{"formula": "LiC2HO2", "sg": "P-1", "case": "(010) surface, 9.4 Å film", "xc": "GGA-PBEsol", "ionization potential [eV]": 6.3}
{"formula": "SrMg2Pt", "sg": "Cmcm", "case": "(001) slab, 16.2-Å-thick slab", "xc": "r²SCAN", "work function [eV]": 3.2}
{"formula": "SrCa2O3", "sg": "P-3m1", "case": "(10-10) slab, 9.0-Å-thick slab", "xc": "LDA", "ionization potential [eV]": 2.7}
{"formula": "LaAg2Zn", "sg": "R-3m", "xc": "rev-vdW-DF2", "remark": "doubtful: it includes the strain energy of another functional's geometry", "heat of formation [eV/atom]": -0.2}
{"formula": "Fe4PdPtB4", "sg": "P4/m", "xc": "WC", "remark": "doubtful: it includes the strain energy of another functional's geometry", "heat of formation [eV/atom]": -0.2}
{"formula": "Zr2CoNiBi2", "sg": "P-4m2", "xc": "MACE-MPA-0 (machine-learned potential)", "polycrystalline shear modulus in the Voigt-Reuss-Hill approximation [GPa]": 62.62, "VRH-averaged elastic modulus E [GPa]": 162.3, "formation energy referenced to the F-43m phases of ZrNiBi and ZrCoBi [meV/atom]": -4.802, "Poisson's ratio ν_H in the Hill approximation": 0.295, "aggregate compressional wave velocity V_P [km s⁻¹]": 4.688, "transverse acoustic velocity v_T in polycrystalline form [km s⁻¹]": 2.526}
{"formula": "Pt4Si", "sg": "P4/nmm", "case": "neutral H interstitial, 40-atom cell, Si-rich", "xc": "PET-OMat-S (machine-learned potential)", "ΔE_f [eV]": 0.3}
{"formula": "V3Mn2Fe", "sg": "P4/mmm", "xc": "GGA-PBEsol", "DOS within ~0.2 eV of E_F [states/eV per atom]": 0.814, "electron spin polarization in an energy window around E_F [%]": 36.60, "polycrystalline shear modulus in the Voigt-Reuss-Hill approximation [GPa]": 111.7, "VRH-averaged elastic modulus E [GPa]": 293.0, "C11 [GPa]": 450.4, "C12 [GPa]": 164.7}
{"formula": "Nb6Mo5Rh", "sg": "C2/m", "case": "neutral Rh-on-Mo antisite (site 2 of 3), 24-atom cell", "xc": "HSE06", "DOS within ~0.4 eV of E_F [states/eV per atom]": 0.394}
{"formula": "CaMg2La", "sg": "Fm-3m", "case": "Ti on the Ca site, 1-in-8 replacement", "xc": "HSE06", "substitutional energy [eV]": 0.9}
{"formula": "W3MoS6Te2", "sg": "P3m1", "case": "neutral vacancy on the S sublattice (site 2 of 6), 36-atom host supercell, chemical potentials taken from the elemental phases", "xc": "GGA-PBEsol", "remark": "doubtful: it includes the strain energy of another functional's geometry", "ΔE_f [eV]": 3.8}
{"formula": "La3Ag4Sn2Ge2", "sg": "C2/m", "case": "(110) slab, 19.4-Å-thick slab", "xc": "r²SCAN", "mean nearest-neighbour (NN) spacing [Å]": 2.829, "film thickness t from the outermost nuclear positions [Å]": 17.90, "shortest interatomic contact [Å]": 2.563}
{"formula": "ZrCuGeAs", "sg": "P4/nmm", "case": "(100) slab, 5.5-Å-thick slab", "xc": "HSE06", "remark": "doubtful: it includes the strain energy of another functional's geometry", "specific surface energy [J m⁻²]": 1.8}
{"formula": "CuAlSe2", "sg": "P42/m", "case": "(101) surface, 16.7 Å film", "xc": "r²SCAN", "ionization potential [eV]": 5.9}
{"formula": "Zr2TaNbTe8", "sg": "P-3m1", "xc": "r2SCAN+D3(BJ)", "lattice parameter a [Å]": 3.822, "c [Å]": 27.20}
{"formula": "Zr4PtGa3", "sg": "Pmm2", "case": "Au on the Pt site, 1-in-4 replacement", "xc": "SevenNet-l3i5 (machine-learned potential)", "substitutional energy [eV]": 1.0}
{"formula": "YZr2N3", "sg": "P-3m1", "case": "Sn on the Zr site, 1-in-8 replacement", "xc": "r2SCAN+SOC", "DOS within ~0.4 eV of E_F [states/eV per atom]": 0.280}
{"formula": "TiNi2CuAl2", "sg": "Amm2", "case": "(010) slab, 4.2-Å-thick slab", "xc": "LDA", "remark": "doubtful: it includes the strain energy of another functional's geometry", "specific surface energy [J m⁻²]": 1.9}
{"formula": "Ba3SrTa2O9", "sg": "P-3m1", "case": "H on the O site (6-fold site), 1-in-27 replacement", "xc": "r²SCAN", "substitutional energy [eV]": 5.7}
{"formula": "α-HGaO2", "sg": "Pnma", "case": "(010) slab, 5.9-Å-thick slab", "xc": "HSE12", "E_vac − E_CBM [eV]": 3.5}
{"formula": "HfTe3", "sg": "P21/m", "xc": "BEEF-vdW", "heat of formation [eV/atom]": -0.6}
{"formula": "W4Mn", "sg": "I4/m", "case": "(100) slab, 6.9-Å-thick slab", "xc": "SevenNet-0 (machine-learned potential)", "specific surface energy [J m⁻²]": 3.9}
{"formula": "MgSc4AgZn2", "sg": "R-3m", "case": "(11-20) slab, 9.6-Å-thick slab", "xc": "HSE06", "remark": "doubtful: it includes the strain energy of another functional's geometry", "specific surface energy [J m⁻²]": 1.3}
{"formula": "Ta2Re3W2", "sg": "Cm", "xc": "BEEF-vdW", "DOS within ~0.4 eV of E_F [states/eV per atom]": 0.606}
{"formula": "Ti3B2", "sg": "P4/mbm", "xc": "r²SCAN", "DOS within ~0.4 eV of E_F [states/eV per atom]": 0.929}
{"formula": "Cd2HgS2Se", "sg": "I-4m2", "case": "neutral antisite Se on the S sublattice, 30-atom host supercell, chemical potentials taken from the elemental phases", "xc": "LDA", "remark": "doubtful: it includes the strain energy of another functional's geometry", "ΔE_f [eV]": 0.1}
{"formula": "Ca2SnS2O2", "sg": "Pbam", "xc": "GAM", "hole effective mass (harmonic mean over directions) [m₀]": 1.335}
{"formula": "Ag4TeSeS4", "sg": "Cm", "xc": "r²SCAN", "volume [Å3/atom]": 20}
{"formula": "Sn2SbSe4", "sg": "Fdd2", "xc": "GGA-PBEsol", "volume [Å3/atom]": 28}
{"formula": "CuInHfSe4", "sg": "Imma", "case": "neutral vacancy on the In sublattice, 28-atom host supercell, chemical potentials taken from the elemental phases", "xc": "HSE06", "remark": "doubtful: it includes the strain energy of another functional's geometry", "ΔE_f [eV]": 4.2}
{"formula": "YbNiAl", "sg": "P-62m", "case": "(10-10) slab, 17.1-Å-thick slab", "xc": "GGA-PBEsol", "remark": "doubtful", "DOS within ~0.2 eV of E_F [states/eV per atom]": 1.595}
{"formula": "Ag5Cu3", "sg": "Pmm2", "case": "In on the Ag site (next to 7 Ag and 6 Cu), 1-in-20 replacement", "xc": "GGA-PBEsol", "substitutional energy [eV]": -0.3}